Calculations on an In atom (neighbours O at 2.01, 2.07, 2.10 and 2.11 Å; nearest metal Zn at 3.02 Å; 4.81 Å from the defect) at an O vacancy holding one H (charge 0; as H on metal; the missing O was bonded to 2 In and 2 Zn; nearest metals Zn at 1.8 Å, Zn at 2.0 Å, Ga at 3.3 Å, In at 3.3 Å and In at 3.4 Å) in amorphous InGaZnO4 of low density (5.24 g/cm³) with HSE06 on r2SCAN geometries (remark: a learned potential made the glass; it may ionize in a larger cell; this form is never the stable one in HSE06) yield a net s spin on the atom (in its PAW sphere) of 0.002 electrons, a net p spin on the atom (in its PAW sphere) of 0.000 electrons and a net d spin on the atom (in its PAW sphere) of 0.000 electrons. With r²SCAN, we obtain for an In atom (neighbours O at 2.08, 2.08, 2.09, 2.21 and 2.25 Å; nearest metal In at 3.18 Å; 4.88 Å from the defect) at an O vacancy with one H 2.2 Å away (charge 0; as H on metal; the missing O was bonded to 2 In and 1 Ga; the metals nearest to the vacant site are Ga at 1.7 Å, In at 2.0 Å, In at 2.4 Å, Ga at 3.4 Å and Zn at 3.5 Å) in amorphous mixed oxide of indium, gallium and zinc in the atomic proportions 3:1:2 (remark: a learned potential made the glass; this form is never the stable one in HSE06) a net s spin on the atom (in its PAW sphere) of 0.005 electrons, a net p spin on the atom (in its PAW sphere) of 0.004 electrons and a net d spin on the atom (in its PAW sphere) of 0.001 electrons.